Simulation summary

HSE06 hybrid DFT run on orthorhombic ordered AlP0.25As0.25Sb0.5 [#38], neutral aluminum-on-antimony antisite, 48 atoms per supercell, pure elements as reference (remark: doubtful: it includes the strain energy of another functional's geometry) finished: E_form = 2.9 eV
HSE06 hybrid DFT run on orthorhombic Cs2Au2SnS4 [#70], neutral missing gold atom, 36 atoms per supercell, pure elements as reference (remark: doubtful: it includes the strain energy of another functional's geometry) finished: E_form = 1.9 eV
r²SCAN+rVV10 run on tetragonal ordered Ga0.25Al0.75N [#115], neutral missing aluminum atom (site 1 of 2), 32 atoms per supercell, pure elements as reference finished: E_form = 9.8 eV
DFT (PBEsol) run on monoclinic ordered Ga0.8Al0.2As0.2Sb0.8 [#8], neutral missing gallium atom (site 2 of 4), 30 atoms per supercell, pure elements as reference finished: E_form = 2.3 eV
optB88-vdW run on Hf2TaNbC4 [R-3m], neutral Ta vacancy, 32-atom cell, from the pure elements (remark: doubtful: it includes the strain energy of another functional's geometry) finished: E_form = 6.8 eV
MACE-MPA-0+D3(BJ) (machine-learned potential) run on monoclinic ordered In0.4Al0.6P0.4As0.6 [#5], neutral arsenic-on-aluminum antisite (site 2 of 2), 30 atoms per supercell, pure elements as reference finished: E_form = 2.0 eV
r2SCAN meta-GGA run on tetragonal NbAu2 [#139], neutral missing gold atom, in the niobium-rich limit, using a cell of 27 atoms finished: E_form = 1.4 eV
AM05 run on rhombohedral Mg2Cd4ZnSe7 [#160], neutral missing cadmium atom (site 3 of 4), 42 atoms per supercell, pure elements as reference (remark: doubtful: it includes the strain energy of another functional's geometry) finished: E_form = 3.2 eV
DFT (PBEsol) run on Cd4ZnSeTe4 [Cm], neutral Te vacancy (site 2 of 4), 30-atom cell, from the pure elements finished: E_form = 2.5 eV
DFT (PBEsol) run on monoclinic Mg2MnSe3 [#8], neutral missing magnesium atom, 30 atoms per supercell, pure elements as reference (remark: not the ground state; doubtful: it relaxed to a cell whose proportions differ from the given one's by over 8%) finished: E_form = 3.7 eV
r²SCAN+rVV10 run on monoclinic NiPt [#12], neutral missing platinum atom (next to 8 Ni and 4 Pt), in the nickel-rich limit, using a cell of 32 atoms (remark: doubtful: it includes the strain energy of another functional's geometry) finished: E_form = 1.8 eV
DFT (PBEsol) run on cubic RhPd3 [#221], neutral missing rhodium atom, in the rhodium-rich limit, using a cell of 32 atoms finished: E_form = 1.2 eV
DFT-LDA run on tetragonal LaPd6In [#123], neutral missing palladium atom (next to 4 La and 8 Pd), 32 atoms per supercell, pure elements as reference (remark: doubtful: it includes the strain energy of another functional's geometry) finished: E_form = 1.4 eV
SevenNet-0 (machine-learned potential) run on Y2Pt4CuGe3 [P-4m2], neutral Pt interstitial, 30-atom cell, from the pure elements (remark: doubtful: it relaxed to a cell whose proportions differ from the given one's by over 8%) finished: E_form = 1.0 eV
PET-OMat-S (machine-learned potential) run on tetragonal UPTe [#139], neutral tellurium-on-phosphorus antisite, 30 atoms per supercell, pure elements as reference finished: E_form = 0.8 eV
HSE06 hybrid DFT run on tetragonal YCu4P2 [#136], neutral phosphorus-on-copper antisite, 28 atoms per supercell, pure elements as reference (remark: doubtful: it includes the strain energy of another functional's geometry) finished: E_form = 1.7 eV